1. SrPt3Si2 (P6_3/mmc): r2SCAN meta-GGA plasma energy ħω_p 5.57 eV, square root of the mean-square Fermi velocity 7.68 ×10⁵ m/s, ρ·λ 14.1 ×10⁻¹⁶ Ω m², smallest intraband plasma frequency 1.25 eV, ħω_p (max) 6.76 eV, ρλ product along the best axis 9.81 ×10⁻¹⁶ Ω m²
2. Ba2PdGa10 (I4/mmm): r2SCAN meta-GGA average Bader volume of Ba 25.7 Å3, average Bader volume of Pd 20.7 Å3, average Bader volume of Ga 20.1 Å3